First-principles data

amorphous Ta2O5 with 4.7 OH groups/nm², surface Ta atom (bonded to 5 O, and to O of the adsorbate; 3.8 Å below the adsorbate-free surface's top heavy atom) beside intact adsorbed MeOH, surface coverage 0.79 nm⁻² by HSE06 ΔSCF on r²SCAN+rVV10 geometries (remark: its lab check passed, but had no case like this; one small patch, and a learned potential made the glass; the surface is metastable, as it has a lower form; less sure for a transition metal in a compound) -> Ta 4f7/2 binding energy shift relative to the substrate peak -0.24 eV
TaN(100) (cubic, clean, distorted), surface Ta atom (bonded to 5 N, and to N of the adsorbate; 0.4 Å below the adsorbate-free surface's top heavy atom; one of 2 alike) beside intact adsorbed W(NtBu)2(NMe2)2, surface coverage 0.65 nm⁻² by r²SCAN ΔSCF on r²SCAN+rVV10 geometries (remark: its lab check passed, but had no case like this; the thin slab distorts; the surface is metastable, as it has a lower form; the slab is probably too thin, so it may be 0.4 eV off; at best metastable, as a reacted form is lower; a bond of the surface opens) -> Ta 4f7/2 binding energy shift relative to the substrate peak -0.13 eV, initial-state part of BE(Ta 4f7/2) − BE(substrate Ta 4f7/2) -0.23 eV, Ta 4f7/2 final-state shift vs. the substrate line 0.10 eV
clean C54-TiSi2(001), Ta atom (bonded to 5 N) of intact adsorbed Ta(NMe2)5, surface coverage 0.64 nm⁻² by r²SCAN ΔSCF on r²SCAN+rVV10 geometries (remark: not checked against measurements; the thin slab distorts; the surface is metastable, as it has a lower form; at best metastable, as a reacted form is lower; a charge-transfer final state, so the main line may lie higher; less sure for a transition metal in a compound) -> core-level Ta 4f7/2 binding-energy shift (relative to Ta bonded to 5 N in gaseous Ta(NMe2)5, after adding the adsorbate-free surface's work function) -0.63 eV, final-state (screening) part of the Ta 4f7/2 shift (relative to Ta bonded to 5 N in gaseous Ta(NMe2)5, after adding the adsorbate-free surface's work function) -1.71 eV